Crystal & Theory & Shortest Al-Al distance [Å] & Shortest Al-Ru distance [Å] & Shortest Ru-Ru distance [Å] \\
\hline
Σ53 (6-41)[11-2] symmetric tilt grain boundary in CsCl-type RuAl & r2SCAN & 2.65 & 2.35 & 2.33 \\